| Crystal | Symmetry | System | Functional | Remark | Result |
|---|---|---|---|---|---|
| In3Pt2 | P-3m1, trigonal | Sn-on-In substitution (SnIn) (11-fold site), 1 in 18 | r²SCAN+SOC | doubtful: it includes the strain energy of another functional's geometry | substitution energy 0.44 eV |
| Al2NiTi | - | (001) slab, about 12 Å thick (on the ordered crystal's own axes), with Ge for the outermost Al | DFT (LDA) | - | mean density of states in a window of roughly ±0.2 eV centred on E_F 0.788 states/eV per atom |
| Ca2RhPd3Ge4 | P-4m2 | neutral Ca vacancy, 40-atom cell, from the pure elements | mBEEF | doubtful: it includes the strain energy of another functional's geometry | formation energy E_f 3.15 eV |
| Cu5Si10Ge2P13 | Cm | close pair | DFT-r2SCAN | - | defect pairing energy (negative when pairing is favourable) -0.717 eV |
| Mo3Nb2Ta | P4/mmm, tetragonal | Ti-on-Nb substitution (TiNb), 1 in 8 | DFT-r2SCAN | - | lattice parameter a 3.213 Å; c-axis lattice parameter 9.641 Å; average nearest-neighbor distance at the 8-coordinate dopant site 2.782 Å; ΔV/V (per-atom volumes) -0.475 % |
| Al3Ga2N4P | R3m, rhombohedral | - | DFT-HSE06 | - | mean density of states in a window of roughly ±0.4 eV centred on E_F 0.047 states/eV per atom |
| Al6NiZn2 (10-10) surface | P-62m, hexagonal | 17.9 Å film | DFT-r2SCAN | - | vacuum work function 4.50 eV |
| Pd2PtZn3Zr3 | P31m, trigonal | Ag-on-Pd substitution (AgPd), 1 in 6 | DFT-r2SCAN | - | lattice parameter a 7.158 Å; c-axis lattice parameter 3.544 Å; average nearest-neighbor distance at the 9-coordinate dopant site 2.812 Å; ΔV/V (per-atom volumes) 0.670 % |
| GaOTi3 | Cmcm, orthorhombic | - | DFT-PBEsol | - | V/N 13.2 Å³ per atom |
| CTh | - | (001) slab, about 8 Å thick, with Zr for the outermost Th | PBEsol+SOC | - | vacuum work function 4.13 eV |
| LiPSr (11-20) surface | P6_3/mmc, hexagonal | 8.7 Å film | rVV10 | - | IP 3.48 eV |
| ZrTiZn4Al10 | P-1 | - | DFT-r2SCAN | - | Zr–neighbour distance averaged over the 12 closest atoms 2.857 Å |